First-principles data

## added fluorine atom in amorphous Ru72B28, in one cell, at the highest saddle of the easiest endless path, with nearby atoms B 1.89, Ru 2.11, Ru 2.22, Ru 2.27, Ru 2.28 Å away, without zero-point energy
RPBE on rescaled r2SCAN geometries results
remark: not checked against measurements; for H in metallic glasses such barriers are mostly above the measured ones; a learned potential made the glass
permeability activation energy EΦ per atom referenced to F2(g): 1.93 eV